Computed values

Task: estimate the LDA (VWN) result for GaPdSc (space group P6_3/mmc, No. 194) (remark: doubtful: it includes the strain energy of another functional's geometry).
Answer: relative energy vs. the Pnma polymorph 7.20 meV atom⁻¹

Q: What does WC give for β-cesium lead iodide (remark: doubtful: it includes the strain energy of another functional's geometry)?
A: The relative energy vs. the Pnma polymorph is 22.78 meV atom⁻¹.

Q: What does HSE06 give for MoSiZr (space group P-62m, No. 189) (remark: doubtful: it includes the strain energy of another functional's geometry)?
A: The relative energy vs. the Pnma polymorph is 117.2 meV atom⁻¹.

Q: What does RPA@r²SCAN give for PdSi (palladium monosilicide) (space group Pm-3m, No. 221)?
A: The relative energy vs. the Pnma polymorph is 294.2 meV atom⁻¹.

Q: What does LAK give for SnCl2 (space group P-3m1) (remark: doubtful: it includes the strain energy of another functional's geometry)?
A: The relative energy vs. the Pnma polymorph is 98.65 meV atom⁻¹.

Q: What does mBEEF give for CSe2 (space group P42/mnm) (remark: doubtful: it includes the strain energy of another functional's geometry)?
A: The relative energy vs. the Pnma polymorph is 9.96 meV atom⁻¹.

Task: estimate the SCAN+rVV10 result for AuSnZr (space group P-6m2, No. 187) (remark: doubtful: it includes the strain energy of another functional's geometry).
Answer: relative energy vs. the Pnma polymorph 23.32 meV atom⁻¹

Task: estimate the WC result for GeHfPt (space group P-62m, No. 189) (remark: doubtful: it includes the strain energy of another functional's geometry).
Answer: relative energy vs. the Pnma polymorph 48.30 meV atom⁻¹

Q: What does LDA give for CdI2-type hafnium diselenide?
A: The relative energy vs. the Pnma polymorph is -167.2 meV atom⁻¹.

Q: What does r²SCAN+D4 give for CO2 (carbon dioxide) (space group P4_2/mnm, No. 136)?
A: The relative energy vs. the Pnma polymorph is -3.45 meV atom⁻¹.

Task: estimate the LAK result for ZrRuSi (space group Imm2) (remark: doubtful: it includes the strain energy of another functional's geometry).
Answer: relative energy vs. the Pnma polymorph 285.2 meV atom⁻¹

Q: What does AM05 give for Ni2Ge (dinickel germanide) (space group P-62m, No. 189) (remark: doubtful: it includes the strain energy of another functional's geometry)?
A: The relative energy vs. the Pnma polymorph is 9.54 meV atom⁻¹.

Q: What does HSE06 give for WP (tungsten phosphide) (space group P6_3/mmc, No. 194) (remark: doubtful: it includes the strain energy of another functional's geometry)?
A: The relative energy vs. the Pnma polymorph is 766.3 meV atom⁻¹.

Task: estimate the LDA result for zincblende mercuric oxide (remark: doubtful: it includes the strain energy of another functional's geometry).
Answer: relative energy vs. the Pnma polymorph 154.2 meV atom⁻¹

Task: estimate the RPA@PBEsol result for zincblende vanadium monosulfide (remark: doubtful: it includes the strain energy of another functional's geometry).
Answer: relative energy vs. the Pnma polymorph 397.8 meV atom⁻¹

Task: estimate the PBEsol+D3 result for Bi (space group Pnma) (started as P21/m).
Answer: relative energy vs. the Pnma polymorph 0.00 meV atom⁻¹

Task: estimate the BEEF-vdW result for BiFS (space group P6_3mc, No. 186).
Answer: relative energy vs. the Pnma polymorph 23.64 meV atom⁻¹

Q: What does rVV10 give for CaCd (space group Fd-3m, No. 227) (remark: doubtful: it includes the strain energy of another functional's geometry)?
A: The relative energy vs. the Pnma polymorph is 86.10 meV atom⁻¹.

Task: estimate the PBEsol result for cubic perovskite calcium titanate.
Answer: relative energy vs. the Pnma polymorph 67.67 meV atom⁻¹

Task: estimate the rSCAN result for VNiSi (space group P-62m) (remark: not the ground state; doubtful: it includes the strain energy of another functional's geometry).
Answer: relative energy vs. the Pnma polymorph -0.32 meV atom⁻¹

Q: What does MACE-MPA-0 (machine-learned potential) give for CsCl-type iron monoaluminide?
A: The relative energy vs. the Pnma polymorph is -71.24 meV atom⁻¹.

Task: estimate the HSE06 result for PtSiTa (space group Cmcm, No. 63) (remark: doubtful: it includes the strain energy of another functional's geometry).
Answer: relative energy vs. the Pnma polymorph 197.0 meV atom⁻¹

Task: estimate the rSCAN result for HfSi (hafnium monosilicide) (space group Fm-3m, No. 225) (remark: doubtful: it includes the strain energy of another functional's geometry).
Answer: relative energy vs. the Pnma polymorph 238.9 meV atom⁻¹